Simulation summary

PBEsol+SOC predicts that vanadium(IV) telluride in R3m has a calculated electronic band gap of 0.0 eV.
HSE06 predicts that TaAu3Al2 in P4/mmm has a calculated electronic band gap of 0.0 eV.